{"formula": "half-Heusler HfPtPb", "sg": "F-43m, No. 216", "xc": "HISS", "computed Eg^dir [eV]": 1.579, "directionally averaged hole effective mass (harmonic mean) [m_e]": 0.247}
{"formula": "Ge9S9AsSe8", "case": "ultrathin sheet, dopants on mutually distant sites", "xc": "HSE06", "remark": "doubtful: it includes the strain energy of another functional's geometry", "pair interaction energy (negative = attractive) [eV]": -1.599}
{"formula": "MgHf2C", "sg": "R3m, No. 160", "case": "(11-20) face, film 6.5 angstroms in thickness", "xc": "HSE06", "WF [eV]": 3.21}
{"formula": "CoNiCu6", "sg": "R3m, No. 160", "xc": "EAM (force field)", "bulk modulus B0 [GPa]": 139}
{"formula": "Mg3Cd3STe5", "sg": "P3m1, No. 156", "case": "substitutional gallium impurity at the cadmium site (next to 3 S and 1 Te), 1 of 12 replaced", "xc": "r²SCAN+D3(BJ)", "remark": "doubtful: the moment doesn't fit the electron count, so bands are partly filled on this k-mesh", "net magnetic moment of the simulation cell (spin only) [μ_B]": 0.556, "largest local spin magnetic moment μ_spin [μ_B]": 0.138}
{"formula": "Rh3NiAl6", "sg": "P3m1, No. 156", "case": "(11-20) face, film 8.2 angstroms in thickness", "xc": "r²SCAN", "remark": "doubtful", "average DOS within approximately ±0.2 eV of the Fermi level [states/eV per atom]": 0.497}
{"formula": "Zr2IrZn", "sg": "P21/m", "xc": "LDA", "remark": "doubtful: it includes the strain energy of another functional's geometry", "enthalpy of formation [eV atom⁻¹]": -0.61}
{"formula": "Cd5S3Te2", "sg": "Imm2", "xc": "PBEsol", "bulk modulus B0 [GPa]": 51}
{"formula": "Nb4WSi3", "sg": "I4/mcm", "xc": "HSE06", "average DOS within approximately ±0.4 eV of the Fermi level [states/eV per atom]": 0.454}
{"formula": "MgNiSi", "sg": "P4/nmm, No. 129", "xc": "WC", "elastic constant C33 [GPa]": 169.0, "elastic constant C44 [GPa]": 42.51, "Poisson's ratio (Voigt–Reuss–Hill average)": 0.297, "aggregate compressional wave velocity VP [km s⁻¹]": 6.234, "polycrystalline shear wave velocity [km s⁻¹]": 3.352, "θD^el [K]": 451.6}
{"formula": "Mn3SnGe2", "sg": "P6/mmm", "case": "Pb substituting for Sn, 1 in 6", "xc": "vdW-DF2", "remark": "doubtful: it includes the strain energy of another functional's geometry", "substitution energy E_sub [eV]": 0.58}
{"formula": "CsInBr2", "sg": "C2/c, No. 15", "case": "neutral bromine vacancy, periodic cell with 32 atoms", "xc": "PBEsol", "net magnetic moment of the simulation cell (spin only) [μ_B]": 1, "largest local spin magnetic moment μ_spin [μ_B]": 0.160}